amorphous SiO2 surface with an OH density of 4.1 nm⁻², reaction O-H* + Hf(MeCp)2Me(OMe) → O-Hf(MeCp)2Me* + MeOH (Hf(MeCp)2Me(OMe) = methoxo(methyl)bis(methylcyclopentadienyl)hafnium) at a full inhibitor layer of trimethoxy(propyl)silane (bound by Si(nPr)(OMe)3 + H* → SiC5H13O2* + CH4O; 2.8 per nm²), less one molecule per cell,, 1.45 nm² supercell, gas pressure 10 Pa
functional: transition-state theory on optB88-vdW//r²SCAN+rVV10
remark: not checked against measurements; a spectator ligand has slipped on or left its metal; one patch of a glass that a learned potential made; the slab has a lower form; with estimated vibrations
base-10 logarithm of the per-site net rate in s⁻¹ at 150 °C, assuming no competing reactions: -1.5
base-10 logarithm of the per-site net rate in s⁻¹ at 250 °C, assuming no competing reactions: -2.1
base-10 logarithm of the per-site net rate in s⁻¹ at 350 °C, assuming no competing reactions: -2.5

PH3 on a suspended single layer of MoS2, undissociated, 0.72 molecules/nm²
functional: rev-vdW-DF2//r²SCAN+rVV10
remark: not checked against measurements
adsorption energy (negative if bound): -0.19 eV